We ran PBEsol (partly with r2SCAN force constants) + T-matrix and Boltzmann transport on Cr_Ga in beta-Ga₂O₃ (C2/m) (octahedral Ga site, neutral, 3 unpaired electrons, 1e20 defects/cm³, axes b < c < a) (remark: the same calculation in r2SCAN missed its lab check; leaves out scattering by the defect's spin or reorientation) and found that its lattice thermal conductivity κ_lat in the [100] direction at 300 K is 12.5 W/m·K, its lattice thermal conductivity along the b axis at 300 K is 20.7 W/m·K and its lattice contribution to the thermal conductivity normal to both the a and b axes at 300 K is 16.4 W/m·K.

When a substitutional vanadium impurity at the Ga site in ZnInGaO₄ (R3m) (ordered host, defect charge +2, carrier scattering of phonons omitted, direction-averaged) is calculated with r2SCAN + T-matrix and Boltzmann transport (remark: this method missed its lab check on dopants that give free carriers; the defect's scattering is probably a little low; the real, disordered material conducts heat much less well), the kL (300 K, defect conc. 1e17 cm⁻³) is 24.8 W/m·K, the lattice thermal conductivity at 300 K for a defect concentration of 1 × 10¹⁸ cm⁻³ is 24.7 W/m·K, the phonon thermal conductivity at 300 K and a defect density of 1 × 10¹⁹ cm⁻³ is 24.5 W/m·K, the lattice contribution to the thermal conductivity at 300 K with 1 × 10²⁰ defects per cm³ is 22.6 W/m·K and the κL at 300 K with 1 × 10²¹ defects/cm³ is 15.6 W/m·K.

We ran PBEsol (partly with r2SCAN force constants) + T-matrix and Boltzmann transport on Fᵢ in corundum (Al₂O₃) (defects of charge -1 at 1×10²⁰ cm⁻³, no scattering by free electrons or holes, mean over crystal directions) (remark: the same calculation in r2SCAN missed its lab check on dopants that give free carriers; the defect's scattering is probably a little low) and found that its phonon thermal conductivity at 300 K with mean free paths limited to 20 nm by boundary scattering is 10.9 W/m·K, its phonon thermal conductivity at 300 K with mean free paths limited to 100 nm by boundary scattering is 17.5 W/m·K and its phonon thermal conductivity at 300 K with mean free paths limited to 1000 nm by boundary scattering is 25.7 W/m·K.

When Ag_C in 4H-SiC (P6₃mc) (4H, hexagonal carbon site, +3 charge state, electron-phonon scattering neglected, isotropic average) is calculated with PBEsol (partly with r2SCAN force constants) + T-matrix and Boltzmann transport (remark: the same calculation in r2SCAN missed its lab check on dopants that give free carriers; the defect's scattering is probably a little low; from a small supercell, whose images affect the defect strongly), the kL (300 K, defect conc. 1e17 cm⁻³) is 421 W/m·K, the lattice thermal conductivity at 300 K for a defect concentration of 1 × 10¹⁸ cm⁻³ is 402 W/m·K, the phonon thermal conductivity at 300 K and a defect density of 1 × 10¹⁹ cm⁻³ is 327 W/m·K and the lattice contribution to the thermal conductivity at 300 K with 1 × 10²⁰ defects per cm³ is 142 W/m·K.

We ran PBEsol (partly with r2SCAN force constants) + T-matrix and Boltzmann transport on Ge_Al in AlN (defects of charge +1 at 1×10²⁰ cm⁻³, no scattering by free electrons or holes, mean over crystal directions) (remark: the same calculation in r2SCAN missed its lab check on dopants that give free carriers; the defect's scattering is probably a little low) and found that its lattice thermal conductivity at 300 K with defect scattering from force-constant changes only is 294 W/m·K.

We ran r2SCAN + T-matrix and Boltzmann transport on Fe_Zn in ZnO (q = +1, S = 5/2, n_def = 1×10²⁰ cm⁻³, without phonon–carrier scattering, orientational average) (remark: this method missed its lab check on dopants that give free carriers; the defect's scattering is probably a little low; leaves out scattering by the defect's spin or reorientation) and found that its lattice thermal conductivity at 300 K with defect scattering from force-constant changes only is 45.0 W/m·K.

When Mgᵢ in Si (q = +2, defect density 1×10²⁰ cm⁻³, without phonon-carrier scattering) is calculated with HSE06 (partly with r2SCAN force constants) + T-matrix and Boltzmann transport (remark: the same calculation in r2SCAN missed its lab check on dopants that give free carriers), the phonon thermal conductivity at 300 K with mean free paths limited to 20 nm by boundary scattering is 14.0 W/m·K, the phonon thermal conductivity at 300 K with mean free paths limited to 100 nm by boundary scattering is 30.1 W/m·K and the phonon thermal conductivity at 300 K with mean free paths limited to 1000 nm by boundary scattering is 58.8 W/m·K.

We ran r2SCAN + Boltzmann transport (3- and 4-phonon scattering) on monoclinic ZrO₂ (P2₁/c) (averaged over crystallographic directions) (remark: not checked against measurements; the host's anharmonic force constants fit less well than usual) and found that its isotopically pure lattice thermal conductivity at 300 K is 10.9 W/m·K.

When Mg on Si's site in zinc-blende GeSi (F-43m) (ordered model, charge -2, no free-carrier scattering, 1e20 defects/cm³) is calculated with PBEsol (partly with r2SCAN force constants) + T-matrix and Boltzmann transport (remark: the same calculation in r2SCAN missed its lab check on dopants that give free carriers; the change in the bonds probably reaches beyond the atoms calculated; the real, disordered material conducts heat much less well), the lattice thermal conductivity κL at 300 K in the mass-only approximation for defect scattering is 108 W/m·K and the lattice thermal conductivity at 300 K with defect scattering from force-constant changes only is 41.8 W/m·K.

We ran PBEsol (partly with r2SCAN force constants) + T-matrix and Boltzmann transport on Te_Ge in Ge (q = +2, defect density 1×10²⁰ cm⁻³, without phonon-carrier scattering) (remark: the same calculation in r2SCAN missed its lab check on dopants that give free carriers; from a small supercell, whose images affect the defect strongly; the host's gap nearly or wholly closes in this functional) and found that its lattice thermal conductivity κL at 300 K in the mass-only approximation for defect scattering is 43.1 W/m·K and its lattice thermal conductivity at 300 K with defect scattering from force-constant changes only is 42.0 W/m·K.

When Oᵢ in GaP (q = -2, defect density 1×10²⁰ cm⁻³, without phonon-carrier scattering) is calculated with HSE06 (partly with r2SCAN force constants) + T-matrix and Boltzmann transport (remark: the same calculation in r2SCAN missed its lab check on dopants that give free carriers; the defect's scattering is probably a little low), the κL (300 K, massless defect, IFC perturbation only) is 43.7 W/m·K.

When Se_C in diamond (C) (uncharged) is calculated with HSE06 (partly with r2SCAN force constants) + T-matrix and Boltzmann transport (remark: the same calculation in r2SCAN missed its lab check; from a small supercell, whose images affect the defect strongly; rough, as an atom is too loosely held to be harmonic; rough, as it relaxed to another structure than r2SCAN's; that move may be an artifact of one k-point; rough, as its distortion may be an artifact of one k-point), the kL (300 K, defect conc. 1e17 cm⁻³) is 2570 W/m·K, the lattice thermal conductivity at 300 K for a defect concentration of 1 × 10¹⁸ cm⁻³ is 2240 W/m·K, the phonon thermal conductivity at 300 K and a defect density of 1 × 10¹⁹ cm⁻³ is 1180 W/m·K and the lattice contribution to the thermal conductivity at 300 K with 1 × 10²⁰ defects per cm³ is 269 W/m·K.

We ran r2SCAN + T-matrix and Boltzmann transport on In_Be in wurtzite BeO (q = -1, w/o free-carrier scattering, directional avg.) (remark: this method missed its lab check on dopants that give free carriers; the defect's scattering is probably a little low) and found that its kL (300 K, defect conc. 1e17 cm⁻³) is 352 W/m·K, its lattice thermal conductivity at 300 K for a defect concentration of 1 × 10¹⁸ cm⁻³ is 339 W/m·K, its phonon thermal conductivity at 300 K and a defect density of 1 × 10¹⁹ cm⁻³ is 264 W/m·K, its lattice contribution to the thermal conductivity at 300 K with 1 × 10²⁰ defects per cm³ is 100 W/m·K and its κL at 300 K with 1 × 10²¹ defects/cm³ is 22.0 W/m·K.

We ran r2SCAN + T-matrix and Boltzmann transport on Feᵢ in cubic BAs (F4̄3m) (neutral defect with 2 unpaired electrons) (remark: this method missed its lab check; leaves out scattering by the defect's spin or reorientation) and found that its kL (300 K, defect conc. 1e17 cm⁻³) is 1410 W/m·K, its lattice thermal conductivity at 300 K for a defect concentration of 1 × 10¹⁸ cm⁻³ is 1120 W/m·K, its phonon thermal conductivity at 300 K and a defect density of 1 × 10¹⁹ cm⁻³ is 467 W/m·K, its lattice contribution to the thermal conductivity at 300 K with 1 × 10²⁰ defects per cm³ is 144 W/m·K and its κL at 300 K with 1 × 10²¹ defects/cm³ is 59.2 W/m·K.

When Ge_P in zincblende AlP (F4̄3m) (-1 charge state, excluding phonon scattering by free carriers) is calculated with HSE06 (partly with r2SCAN force constants) + T-matrix and Boltzmann transport (remark: the same calculation in r2SCAN missed its lab check on dopants that give free carriers; the defect's scattering is probably a little low), the kL (300 K, defect conc. 1e17 cm⁻³) is 105 W/m·K, the lattice thermal conductivity at 300 K for a defect concentration of 1 × 10¹⁸ cm⁻³ is 104 W/m·K, the phonon thermal conductivity at 300 K and a defect density of 1 × 10¹⁹ cm⁻³ is 92.8 W/m·K, the lattice contribution to the thermal conductivity at 300 K with 1 × 10²⁰ defects per cm³ is 57.7 W/m·K and the κL at 300 K with 1 × 10²¹ defects/cm³ is 23.5 W/m·K.

When La_Si in beta-Si₃N₄ (P6₃/m) (q = -1, La relaxed off-site to a vacancy–interstitial-like geometry, no electron–phonon scattering, defect density 1e20 cm⁻³) is calculated with HSE06 (partly with r2SCAN force constants) + T-matrix and Boltzmann transport (remark: the same calculation in r2SCAN missed its lab check on dopants that give free carriers; the defect's scattering is probably a little low; this method makes the pure crystal's conductivity far too high), the κL (⊥ c, 300 K) is 45.5 W/m·K and the phonon thermal conductivity parallel to the c-axis at T = 300 K is 73.6 W/m·K.